Simulation summary

Q: What does r²SCAN give for the (02-21) Ba3Sn2 surface (#148)?
A: The surface energy is 0.46 J/m2.

Q: What does r²SCAN give for the (110) Gd2Zr2O7 surface (#227)?
A: The surface energy is 1.35 J/m2.

Task: estimate the r²SCAN result for the (010) Ca3Al2O6 surface (#1).
Answer: surface energy 1.20 J/m2

Q: What does r2SCAN+rVV10 give for the (112) NaMg4(AsO4)3 surface (#122) (remark: may be polar)?
A: The surface energy is 1.35 J/m2.

Q: What does r²SCAN give for the (111) MnAl2Si surface (#136) (without spin polarization)?
A: The surface energy is 1.66 J/m2.

Task: estimate the r²SCAN result for the (10-11) KZn4Sb3O12 surface (#146).
Answer: surface energy 1.12 J/m2

Task: estimate the PBEsol result for the (010) NiRhSb6 surface (#12) (without spin polarization).
Answer: surface energy 0.74 J/m2

Q: What does r²SCAN give for the (10-1) surface of K2Si2O5 (C2/c)?
A: The surface energy is 0.54 J/m2.